Calculations on Ti2AgH2 (I4/mmm) with DFT (r2SCAN) yield a lowest zone-centre optic mode frequency (negative when imaginary) of 132.1 cm^-1.
With Stillinger-Weber (force field), we obtain for ordered Cd0.2Hg0.6Zn0.2S (R3m) (under 1 GPa pressure) a lowest zone-centre optic mode frequency (negative when imaginary) of 35.71 cm^-1.
With DFT-PBEsol, we obtain for ordered Mg0.5Zn0.5SnSe2 (P-42m) a lowest zone-centre optic mode frequency (negative when imaginary) of 36.58 cm^-1.
With DFT-PBEsol, we obtain for CaCdAsH (P63mc) (+1.5% uniaxial strain along [11-20]) a lowest zone-centre optic mode frequency (negative when imaginary) of 59.65 cm^-1.
With PET-OMat-S (machine-learned potential), we obtain for LaNiGe2Sn (I4mm) (on the lattice of LaPtGe2Sn) a lowest zone-centre optic mode frequency (negative when imaginary) of 65.50 cm^-1.
Calculations on Zr2Ag3 (P4/nmm) (under biaxial strain of +2% in the (100) plane, other dimensions fixed) with PET-MAD-S 1.6 (machine-learned potential) yield a lowest zone-centre optic mode frequency (negative when imaginary) of 47.38 cm^-1.
Calculations on CaLa2Ga3 (P4/mmm) (+2.4% uniaxial strain along [001], other dimensions held) with DFT (r2SCAN) yield a lowest zone-centre optic mode frequency (negative when imaginary) of 55.07 cm^-1.
With PBEsol+SOC, we obtain for BaAsH (P21/m) a lowest zone-centre optic mode frequency (negative when imaginary) of 49.16 cm^-1.
With rVV10, we obtain for ZrSn2SSe5 (P3m1) a lowest zone-centre optic mode frequency (negative when imaginary) of 19.06 cm^-1.
Calculations on CaClI (C2/m) (under 1.5 GPa pressure) with rVV10 yield a lowest zone-centre optic mode frequency (negative when imaginary) of 40.71 cm^-1.
With PET-MAD-S 1.6 (machine-learned potential), we obtain for BeHgSi2P4 (I-4) a lowest zone-centre optic mode frequency (negative when imaginary) of 85.66 cm^-1, a mean κ_lat (T = 300 K) of 14.00 W/(m K), a lattice thermal conductivity perpendicular to the c axis at 300 K of 14.66 W/(m K), a c-axis κ_lat at 300 K of 12.70 W/(m K) and a mean phonon thermal conductivity κ_ph at 300 K, excluding phonon-isotope scattering of 14.19 W/(m K).
With DFT (r2SCAN), we obtain for C15 TaV2 (Fd-3m) a lowest zone-centre optic mode frequency (negative when imaginary) of 148.2 cm^-1.